Relaxed structures from a DFT study of the aqueous cleavage of the Si-N bond of Si(NHSiH3)2(OH)-NHSiH3 (a cluster model of silicon nitride) by water (helped by H2SO4); 3 further explicit waters, its parts already together

They can include metastable forms and fragments. Learned potentials proposed many of the starting structures.

An intermediate (23 H, 3 N, 9 O, 1 S and 4 Si atoms, singlet), relaxed in B3LYP-D4 in a continuum of water:
40
pbc="F F F"
O 1.501 0.764 -0.349
Si 0.521 -0.545 -0.518
N 1.327 -2.064 -0.724
Si 3.028 -2.367 -0.792
N 0.433 -0.772 1.495
Si -0.137 -2.346 2.162
N 0.536 -0.192 -2.493
Si 0.205 -1.606 -3.561
O -2.226 2.128 -0.862
O -2.641 -0.345 1.612
S -2.646 0.905 2.391
O -3.254 2.024 1.464
O -3.52 0.867 3.546
O -1.268 1.31 2.716
O 0.854 2.621 1.536
O -0.124 3.844 -0.722
O -1.125 -0.471 -0.624
H 1.393 1.367 0.425
H 0.742 -2.899 -0.682
H 3.668 -1.419 -1.738
H 3.232 -3.76 -1.256
H 3.699 -2.201 0.525
H 1.398 -0.623 1.814
H -1.099 -2.939 1.214
H -0.758 -2.104 3.48
H 1.058 -3.205 2.299
H 1.461 0.195 -2.716
H -0.334 -1.081 -4.836
H 1.485 -2.301 -3.793
H -0.789 -2.474 -2.904
H -1.466 2.768 -0.852
H -2.808 2.064 0.523
H -0.102 0 1.929
H -0.117 0.577 -2.684
H 1.436 3 2.211
H 0.071 2.267 2.012
H 0.277 3.534 0.124
H -0.408 4.755 -0.551
H -1.679 -0.521 0.192
H -1.825 1.247 -1.011

The reactants' complex (23 H, 3 N, 9 O, 1 S and 4 Si atoms, singlet), relaxed in B3LYP-D4 in a continuum of water:
40
pbc="F F F"
O 1.269 -0.424 -0.321
Si 0.101 -0.005 -1.382
N 0.148 1.575 -1.989
Si 0.555 2.131 -3.587
N 0.061 -1.199 -2.573
Si 0.979 -2.679 -2.657
N -1.454 -0.056 -0.413
Si -2.955 0.574 -1.232
O 0.773 -2.295 1.682
O 0.235 3.303 0.641
S 0.669 2.415 1.708
O -0.562 1.429 1.896
O 1.814 1.57 1.329
O 0.894 3.072 2.992
O -1.709 -2.667 0.55
O 1.736 1.099 4.894
O -0.085 -0.441 3.511
H 1.579 0.293 0.3
H 0.071 2.318 -1.284
H -0.134 1.288 -4.593
H 2.014 2.076 -3.862
H 0.101 3.537 -3.7
H -0.827 -2.705 0.988
H 2.435 -2.405 -2.701
H 0.563 -3.372 -3.897
H 0.712 -3.552 -1.487
H -1.605 -1.049 -0.079
H -2.944 2.038 -1.069
H -2.865 0.162 -2.646
H -4.1 -0.057 -0.546
H 1.449 -2.977 1.81
H 0.326 -1.155 2.966
H -0.618 -1.076 -3.327
H -1.659 -3.312 -0.173
H 1.089 -1.73 0.941
H -1.292 0.487 0.463
H 1.472 1.321 5.8
H 1.507 1.89 4.362
H -0.364 0.654 2.583
H 0.62 -0.075 4.098
